Relaxed structures from a DFT study of Cd on Ga's site at the Ga core of the 90° Shockley partial in GaSb (F-43m)

They can include metastable forms and reference structures, such as a clean host or a free molecule. Learned potentials proposed many of the starting structures, and made any amorphous part.

The defect in the dipole's cell (CdGa287Sb288, charge +1), relaxed in r2SCAN:
576
Lattice="21.2393 -21.3152 0.0118 23.7565 21.3152 -0.032 0 0 17.3492" pbc="T T T"
Sb 22.125 -18.209 0.021
Ga 24.6 -17.309 0.02
Sb 24.489 -14.653 0.013
Sb 16.975 -14.645 0.013
Ga 19.484 -13.757 0.015
Ga 26.954 -13.72 0.003
Sb 11.88 -11.103 0.021
Sb 19.445 -11.095 0.007
Sb 26.919 -11.077 -0.001
Ga 21.953 -10.212 0.005
Sb 21.985 -7.551 -0.001
Ga 24.491 -6.657 -0.003
Ga 31.916 -6.699 0.012
Ga 9.318 -6.614 0.018
Sb 24.612 -3.995 -0.008
Sb 31.965 -4.049 0.01
Sb 9.243 -3.944 0.024
Ga 4.156 -3.102 0.026
Ga 1.232 0.448 0.048
Ga 15.476 0.699 -0.002
Sb 8.273 3.124 -0.006
Sb 22.851 3.107 -0.014
Sb 38.351 3.058 0.006
Ga 25.379 4.018 -0.011
Ga 40.848 4.011 -0.006
Sb 33.096 6.602 0.022
Sb 18.049 6.686 -0.008
Sb 25.499 6.674 -0.007
Ga 35.628 7.517 -0.005
Ga 20.543 7.56 -0.01
Ga 28.023 7.554 -0.001
Sb 13.127 10.196 -0.014
Sb 20.568 10.208 -0.003
Sb 28.066 10.217 -0.002
Ga 15.61 11.056 0.023
Ga 23.058 11.107 -0.009
Ga 30.585 11.104 0.013
Sb 23.024 13.763 -0.01
Sb 30.566 13.776 -0.002
Ga 18.056 14.577 -0.016
Ga 25.517 14.657 -0.01
Sb 25.415 17.314 -0.014
Ga 20.405 18.182 -0.014
Sb 3.778 -0.45 0.122
Ga 8.75 0.463 0.094
Ga 33.074 3.909 0.067
Sb 15.584 13.69 0.066
Ga 34.465 -3.261 0.185
Sb 34.985 -0.683 0.69
Sb 37.62 -0.656 1.921
Ga 11.945 0.706 1.976
Ga 13.171 -6.613 2.12
Sb 13.224 -3.931 2.059
Ga 15.825 -3.122 2.128
Sb 31.106 -0.497 2.115
Sb 23.736 -0.447 2.135
Ga 18.825 0.454 2.142
Ga 26.286 0.466 2.082
Ga 42.512 0.468 2.146
Sb 26.635 3.11 2.143
Sb 11.766 3.309 2.131
Ga 7.032 4.064 2.136
Ga 9.394 7.633 2.125
Sb 18.39 -18.198 2.182
Ga 20.88 -17.297 2.187
Sb 20.754 -14.645 2.179
Sb 28.183 -14.613 2.162
Ga 15.657 -13.806 2.181
Ga 23.245 -13.758 2.177
Sb 15.651 -11.118 2.173
Sb 23.202 -11.103 2.169
Sb 30.616 -11.064 2.157
Ga 33.122 -10.275 2.16
Ga 10.619 -10.181 2.197
Ga 18.176 -10.223 2.179
Ga 25.689 -10.204 2.17
Sb 33.113 -7.652 2.163
Sb 25.715 -7.552 2.163
Sb 10.626 -7.485 2.186
Sb 18.216 -7.55 2.18
Ga 20.742 -6.669 2.169
Ga 28.207 -6.668 2.158
Sb 5.466 -3.963 2.203
Sb 20.87 -4.004 2.171
Sb 28.303 -4.013 2.155
Ga 38.005 -3.269 2.167
Ga 30.798 -3.154 2.182
Ga 23.396 -3.096 2.157
Ga 7.976 -3.013 2.226
Sb 16.268 -0.468 2.198
Sb 4.6 3.103 2.18
Sb 19.122 3.102 2.155
Ga 36.935 3.854 2.167
Ga 21.636 4.002 2.152
Ga 29.207 3.969 2.154
Ga 14.268 4.1 2.183
Sb 29.293 6.642 2.159
Sb 36.884 6.562 2.156
Sb 14.328 6.727 2.163
Sb 21.754 6.657 2.159
Ga 16.828 7.547 2.17
Ga 31.839 7.499 2.205
Ga 24.257 7.564 2.16
Sb 16.844 10.183 2.185
Sb 24.303 10.223 2.163
Sb 31.864 10.193 2.18
Ga 19.323 11.08 2.167
Ga 26.81 11.118 2.163
Sb 19.287 13.727 2.167
Sb 26.792 13.781 2.162
Ga 21.762 14.632 2.16
Ga 29.302 14.686 2.17
Sb 21.653 17.284 2.151
Ga 24.122 18.191 2.151
Sb 23.773 20.848 2.166
Ga 35.588 -6.81 2.274
Ga 5.106 0.462 2.258
Sb 34.288 3.008 2.289
Sb 35.561 -4.182 2.373
Sb 7.719 -0.342 2.406
Ga 33.551 0.444 2.606
Sb 12.675 -0.467 4.189
Sb 41.223 -0.47 4.246
Ga 38.652 0.448 4.202
Ga 29.876 0.45 4.234
Sb 16.972 -14.662 4.342
Sb 24.478 -14.656 4.349
Ga 19.482 -13.77 4.344
Ga 26.952 -13.762 4.346
Sb 19.449 -11.11 4.339
Sb 26.902 -11.117 4.338
Ga 14.398 -10.189 4.338
Ga 21.956 -10.222 4.337
Ga 29.377 -10.233 4.333
Sb 21.992 -7.563 4.33
Sb 29.376 -7.605 4.331
Sb 14.416 -7.499 4.321
Ga 31.879 -6.844 4.332
Ga 24.492 -6.658 4.328
Ga 16.957 -6.629 4.342
Sb 31.882 -4.229 4.326
Sb 24.612 -4.003 4.319
Ga 12.04 -3.086 4.278
Ga 19.62 -3.096 4.329
Ga 27.115 -3.103 4.318
Sb 27.389 -0.451 4.289
Ga 1.254 0.456 4.33
Ga 22.513 0.457 4.316
Sb 15.438 3.126 4.319
Sb 22.857 3.105 4.316
Sb 38.318 3.091 4.321
Ga 17.937 3.998 4.334
Ga 25.389 4.009 4.311
Ga 40.843 3.996 4.308
Sb 18.03 6.647 4.338
Sb 25.509 6.671 4.321
Sb 10.627 6.808 4.295
Ga 20.523 7.537 4.328
Ga 35.629 7.496 4.337
Ga 13.121 7.605 4.337
Ga 28.035 7.56 4.322
Sb 13.118 10.227 4.336
Sb 20.558 10.187 4.33
Sb 28.084 10.232 4.326
Ga 23.045 11.095 4.331
Ga 30.608 11.134 4.339
Sb 23.012 13.75 4.329
Sb 30.613 13.822 4.333
Ga 18.054 14.596 4.344
Ga 25.503 14.642 4.327
Sb 25.389 17.297 4.321
Ga 20.41 18.196 4.314
Sb 22.129 -18.207 4.354
Ga 24.603 -17.305 4.361
Sb 11.881 -11.121 4.357
Ga 9.381 -6.527 4.367
Sb 39.217 -4.073 4.36
Sb 17.048 -3.95 4.351
Sb 9.381 -3.815 4.374
Ga 4.118 -3.114 4.356
Sb 3.768 -0.454 4.355
Sb 19.946 -0.444 4.362
Ga 15.159 0.485 4.403
Sb 30.434 3.065 4.351
Sb 8.175 3.238 4.359
Ga 10.601 4.202 4.353
Sb 33.09 6.588 4.405
Ga 15.617 11.036 4.363
Sb 15.603 13.661 4.404
Ga 34.292 -3.287 4.539
Ga 33.057 3.894 4.464
Ga 8.793 0.676 4.709
Sb 33.806 -0.693 5.061
Ga 11.015 0.669 5.854
Sb 31.155 -0.666 6.254
Sb 37.671 -0.506 6.438
Ga 42.488 0.451 6.418
Sb 11.798 3.163 6.431
Sb 18.359 -18.21 6.515
Ga 20.856 -17.313 6.52
Sb 20.738 -14.658 6.518
Sb 28.175 -14.605 6.535
Ga 15.709 -13.765 6.513
Ga 23.231 -13.77 6.519
Sb 15.682 -11.098 6.497
Sb 23.188 -11.114 6.511
Sb 30.618 -11.075 6.504
Ga 10.622 -10.186 6.526
Ga 18.198 -10.21 6.504
Ga 25.674 -10.216 6.502
Ga 33.113 -10.249 6.521
Sb 25.696 -7.567 6.5
Sb 33.108 -7.623 6.527
Sb 10.631 -7.491 6.53
Sb 18.235 -7.546 6.492
Ga 20.756 -6.665 6.493
Ga 28.185 -6.698 6.5
Ga 13.171 -6.594 6.512
Sb 28.252 -4.057 6.497
Sb 5.421 -4.009 6.518
Sb 20.882 -4.005 6.482
Sb 13.219 -3.903 6.522
Ga 30.744 -3.266 6.474
Ga 37.965 -3.17 6.51
Ga 7.91 -3.051 6.527
Ga 23.407 -3.099 6.486
Ga 15.811 -3.03 6.545
Sb 23.741 -0.45 6.474
Ga 26.252 0.482 6.468
Sb 4.577 3.114 6.53
Sb 19.13 3.091 6.5
Sb 26.611 3.123 6.49
Ga 14.279 4.032 6.498
Ga 21.64 3.993 6.486
Ga 29.165 4.005 6.488
Ga 37.041 3.982 6.528
Sb 36.952 6.648 6.504
Sb 14.321 6.673 6.489
Sb 21.755 6.652 6.495
Sb 29.277 6.668 6.501
Ga 16.812 7.533 6.511
Ga 24.259 7.55 6.491
Ga 31.816 7.538 6.54
Ga 9.402 7.611 6.487
Sb 16.84 10.172 6.53
Sb 24.298 10.208 6.496
Sb 31.856 10.217 6.517
Ga 19.324 11.061 6.5
Ga 26.804 11.095 6.496
Sb 19.298 13.705 6.498
Sb 26.772 13.756 6.494
Ga 21.762 14.642 6.495
Ga 29.278 14.647 6.497
Sb 21.656 17.298 6.488
Ga 24.127 18.203 6.489
Sb 23.793 20.863 6.459
Ga 35.595 -6.801 6.578
Sb 35.568 -4.171 6.646
Sb 7.326 -0.432 6.615
Ga 18.7 0.449 6.553
Ga 4.844 0.453 6.571
Sb 34.52 3.058 6.635
Ga 7.015 4.074 6.556
Sb 16.11 -0.367 6.705
Ga 35.243 0.488 6.944
Sb 11.01 -0.437 8.293
Ga 30.136 0.454 8.533
Sb 14.458 -7.556 8.642
Ga 11.7 -3.032 8.58
Sb 20.046 -0.471 8.632
Sb 27.548 -0.45 8.574
Sb 41.397 -0.468 8.634
Ga 38.911 0.432 8.559
Ga 22.547 0.461 8.631
Sb 30.469 3.094 8.63
Ga 10.674 4.095 8.626
Sb 10.636 6.723 8.634
Sb 22.109 -18.211 8.694
Ga 24.58 -17.306 8.704
Sb 24.479 -14.651 8.689
Sb 16.976 -14.649 8.691
Ga 19.485 -13.76 8.69
Ga 26.94 -13.708 8.686
Sb 11.881 -11.109 8.699
Sb 19.447 -11.099 8.68
Sb 26.912 -11.068 8.676
Ga 14.411 -10.227 8.668
Ga 21.953 -10.212 8.679
Ga 29.398 -10.184 8.667
Sb 21.986 -7.551 8.671
Sb 29.42 -7.545 8.671
Ga 16.988 -6.665 8.664
Ga 24.491 -6.655 8.67
Ga 31.916 -6.695 8.686
Ga 9.299 -6.64 8.697
Sb 39.211 -4.1 8.655
Sb 9.201 -3.977 8.702
Sb 17.115 -4.001 8.654
Sb 24.611 -3.993 8.662
Sb 31.966 -4.046 8.685
Ga 4.138 -3.11 8.7
Ga 19.664 -3.116 8.656
Ga 27.119 -3.089 8.66
Ga 1.206 0.445 8.706
Sb 8.255 3.116 8.686
Sb 22.858 3.107 8.658
Sb 38.351 3.057 8.682
Sb 15.527 3.242 8.672
Ga 33.072 3.907 8.741
Ga 25.381 4.016 8.661
Ga 40.849 4.008 8.67
Ga 18 4.069 8.663
Sb 33.095 6.599 8.698
Sb 18.068 6.697 8.674
Sb 25.498 6.671 8.666
Ga 28.021 7.548 8.673
Ga 35.627 7.512 8.67
Ga 13.119 7.566 8.657
Ga 20.552 7.572 8.665
Sb 13.12 10.191 8.659
Sb 20.574 10.216 8.673
Sb 28.06 10.209 8.672
Ga 15.605 11.051 8.698
Ga 23.06 11.11 8.665
Ga 30.578 11.09 8.688
Sb 15.583 13.686 8.739
Sb 23.021 13.763 8.664
Sb 30.549 13.758 8.675
Ga 18.055 14.576 8.658
Ga 25.512 14.653 8.665
Sb 25.402 17.308 8.66
Ga 20.407 18.182 8.661
Sb 3.736 -0.459 8.769
Ga 8.541 0.435 8.783
Ga 34.467 -3.259 8.86
Ga 14.951 0.681 8.943
Sb 34.987 -0.682 9.368
Ga 12.687 0.651 9.98
Sb 37.625 -0.656 10.596
Sb 13.242 -3.909 10.673
Sb 11.878 3.127 10.74
Sb 28.179 -14.61 10.832
Sb 23.199 -11.102 10.847
Sb 30.618 -11.081 10.823
Ga 33.118 -10.273 10.831
Ga 25.685 -10.199 10.849
Sb 33.111 -7.65 10.836
Sb 18.219 -7.556 10.846
Sb 25.712 -7.547 10.84
Ga 20.744 -6.671 10.841
Ga 28.202 -6.66 10.837
Ga 13.179 -6.589 10.758
Sb 20.874 -4.007 10.837
Sb 28.298 -4.006 10.832
Ga 38.006 -3.27 10.842
Ga 15.855 -3.052 10.789
Ga 23.399 -3.096 10.829
Sb 31.098 -0.495 10.789
Sb 16.455 -0.436 10.814
Sb 23.756 -0.447 10.793
Ga 18.934 0.454 10.815
Ga 26.296 0.467 10.751
Ga 42.526 0.467 10.828
Sb 19.157 3.108 10.828
Sb 26.636 3.113 10.818
Ga 36.935 3.853 10.843
Ga 21.651 4.009 10.83
Ga 29.207 3.971 10.83
Ga 7.021 4.069 10.822
Ga 14.276 4.148 10.8
Sb 29.294 6.644 10.834
Sb 36.884 6.561 10.833
Sb 21.766 6.662 10.833
Sb 14.349 6.757 10.841
Ga 9.402 7.611 10.787
Ga 16.841 7.567 10.842
Ga 24.263 7.566 10.835
Sb 24.303 10.223 10.837
Ga 19.33 11.092 10.842
Ga 26.807 11.113 10.839
Sb 19.292 13.736 10.842
Sb 26.782 13.773 10.837
Ga 21.766 14.638 10.836
Ga 29.288 14.672 10.847
Sb 21.657 17.289 10.828
Ga 24.126 18.195 10.831
Sb 18.388 -18.2 10.861
Ga 20.876 -17.299 10.867
Sb 20.752 -14.647 10.857
Ga 15.658 -13.808 10.86
Ga 23.242 -13.758 10.857
Sb 15.652 -11.122 10.852
Ga 10.621 -10.174 10.87
Ga 18.177 -10.227 10.85
Sb 10.634 -7.478 10.858
Ga 35.587 -6.811 10.948
Sb 5.443 -3.983 10.877
Ga 30.796 -3.152 10.856
Ga 7.945 -3.042 10.909
Ga 5.019 0.452 10.919
Sb 4.589 3.103 10.852
Ga 31.839 7.502 10.88
Sb 16.853 10.198 10.859
Sb 31.866 10.195 10.855
Sb 23.793 20.854 10.855
Sb 35.562 -4.182 11.048
Sb 34.285 3.008 10.964
Sb 7.57 -0.394 11.068
Ga 33.546 0.444 11.28
Sb 12.755 -0.449 12.432
Ga 12.112 -3.002 12.885
Sb 41.231 -0.467 12.926
Ga 15.182 0.437 12.928
Ga 38.656 0.448 12.879
Ga 29.872 0.451 12.912
Sb 15.441 3.107 12.938
Ga 10.651 4.106 12.938
Sb 10.642 6.739 12.928
Sb 22.13 -18.209 13.036
Ga 24.604 -17.311 13.038
Sb 16.971 -14.66 13.022
Sb 24.482 -14.66 13.026
Ga 19.482 -13.769 13.022
Ga 26.956 -13.764 13.019
Sb 11.881 -11.114 13.031
Sb 19.447 -11.108 13.016
Sb 26.903 -11.118 13.012
Ga 14.393 -10.171 13.009
Ga 21.954 -10.22 13.015
Ga 29.38 -10.24 12.997
Sb 21.989 -7.56 13.008
Sb 29.376 -7.609 13.002
Sb 14.409 -7.477 12.98
Ga 31.878 -6.845 13.006
Ga 24.489 -6.656 13.006
Ga 16.96 -6.639 13.006
Ga 9.391 -6.49 13.03
Sb 31.88 -4.229 13.001
Sb 39.219 -4.071 13.036
Sb 17.06 -3.969 12.994
Sb 24.609 -3.999 12.997
Sb 9.427 -3.778 13.031
Ga 4.124 -3.112 13.04
Ga 19.632 -3.103 13.001
Ga 27.111 -3.099 12.997
Sb 20.056 -0.459 13.01
Sb 27.382 -0.446 12.97
Ga 1.273 0.455 13.034
Ga 22.586 0.459 12.996
Sb 22.871 3.111 12.995
Sb 30.433 3.066 13.027
Sb 38.319 3.091 12.997
Sb 8.194 3.189 12.996
Ga 17.923 3.996 12.984
Ga 25.397 4.015 12.991
Ga 40.843 3.997 12.988
Sb 18.039 6.648 13.005
Sb 25.516 6.677 12.997
Ga 20.528 7.54 12.998
Ga 35.629 7.501 13.012
Ga 13.11 7.615 12.994
Ga 28.04 7.566 12.999
Sb 13.113 10.235 13.008
Sb 20.563 10.19 13.003
Sb 28.089 10.238 13.002
Ga 15.616 11.039 13.035
Ga 23.049 11.098 13.006
Ga 30.613 11.146 13.013
Sb 23.015 13.753 13.005
Sb 30.624 13.835 13.005
Ga 18.054 14.598 13.02
Ga 25.506 14.645 13.004
Sb 25.394 17.3 13.001
Ga 20.412 18.198 12.992
Sb 3.792 -0.451 13.079
Ga 33.056 3.897 13.14
Sb 33.09 6.591 13.081
Sb 15.603 13.664 13.078
Ga 34.29 -3.287 13.213
Ga 8.781 0.585 13.254
Sb 33.801 -0.694 13.736
Cd 11.141 0.668 14.325
Sb 31.151 -0.668 14.931
Ga 30.742 -3.268 15.149
Sb 37.667 -0.506 15.11
Ga 42.494 0.452 15.102
Sb 11.822 3.241 15.116
Ga 14.264 4.092 15.063
Sb 14.345 6.718 15.144
Ga 9.42 7.59 15.114
Sb 18.363 -18.209 15.194
Ga 20.861 -17.313 15.2
Sb 20.741 -14.657 15.195
Sb 28.191 -14.617 15.199
Ga 15.705 -13.753 15.189
Ga 23.235 -13.771 15.194
Sb 15.675 -11.082 15.172
Sb 23.189 -11.115 15.186
Sb 30.625 -11.091 15.162
Ga 10.624 -10.171 15.198
Ga 18.195 -10.207 15.181
Ga 25.677 -10.218 15.177
Ga 33.114 -10.249 15.194
Sb 25.695 -7.569 15.176
Sb 33.108 -7.623 15.202
Sb 10.635 -7.473 15.194
Sb 18.229 -7.544 15.168
Ga 20.752 -6.666 15.173
Ga 28.186 -6.703 15.173
Ga 13.168 -6.555 15.17
Sb 28.251 -4.061 15.171
Sb 5.448 -3.994 15.194
Sb 20.881 -4.006 15.162
Sb 13.204 -3.858 15.182
Ga 37.963 -3.17 15.184
Ga 15.818 -3.111 15.197
Ga 23.407 -3.098 15.168
Ga 7.947 -3.042 15.191
Sb 16.258 -0.462 15.154
Sb 23.751 -0.45 15.177
Ga 18.822 0.455 15.169
Ga 26.26 0.484 15.162
Sb 4.604 3.111 15.199
Sb 19.125 3.103 15.158
Sb 26.615 3.126 15.171
Ga 21.641 4.001 15.162
Ga 29.168 4.009 15.167
Ga 37.04 3.984 15.203
Ga 7.049 4.062 15.182
Sb 21.758 6.657 15.168
Sb 29.28 6.672 15.178
Sb 36.951 6.651 15.178
Ga 31.818 7.545 15.216
Ga 16.83 7.56 15.169
Ga 24.263 7.555 15.166
Sb 16.851 10.192 15.202
Sb 24.302 10.213 15.171
Sb 31.86 10.226 15.191
Ga 19.333 11.072 15.172
Ga 26.809 11.103 15.171
Sb 19.304 13.713 15.173
Sb 26.783 13.764 15.17
Ga 21.768 14.648 15.171
Ga 29.29 14.661 15.169
Sb 21.661 17.303 15.166
Ga 24.133 18.207 15.168
Sb 23.802 20.867 15.153
Ga 35.595 -6.801 15.252
Sb 35.567 -4.172 15.32
Sb 7.428 -0.42 15.316
Ga 4.922 0.456 15.293
Sb 34.519 3.06 15.309
Ga 35.238 0.488 15.616
Sb 11.399 -0.373 17.058
Ga 38.903 0.432 17.232
Ga 30.14 0.453 17.213
Ga 10.651 4.178 17.25
Ga 14.405 -10.207 17.345
Ga 29.405 -10.198 17.329
Sb 29.424 -7.555 17.341
Sb 14.44 -7.528 17.317
Ga 16.981 -6.673 17.346
Sb 39.209 -4.1 17.329
Sb 17.112 -4.008 17.336
Ga 19.662 -3.119 17.337
Ga 27.121 -3.093 17.337
Ga 11.758 -3.008 17.329
Sb 20.011 -0.47 17.332
Sb 27.553 -0.453 17.261
Sb 41.386 -0.47 17.306
Ga 22.529 0.461 17.327
Sb 30.472 3.094 17.306
Sb 15.433 3.294 17.306
Ga 17.977 4.048 17.332
Sb 10.631 6.785 17.311
Ga 13.128 7.572 17.32
